Calculated properties

| crystal | system | theory | remark | result |
|---|---|---|---|---|
| normal Si-O bond close to the Si(001)/Al2O3 interface | 0.0 Å into the Si from interface 1, the upper (001) face of Si against Al2O3, total charge 0, reaction: Si-O + HF → Si-F + H-O | r2SCAN+rVV10 | one path at one site in one model; not checked against measurements | barrier for the forward reaction 2.32 eV; backward barrier 0.97 eV; reaction energy 1.35 eV |
| an N dangling bond (backed by two Si) near the interface of nitrided SiO2 on Si(110) | 0.3 Å into the amorphous SiO2 from interface 2, total charge 0, reaction: N-H → bare N + H on a nearby anion | HISS | one path at one site in one model; not checked against measurements | barrier for the forward reaction 2.50 eV |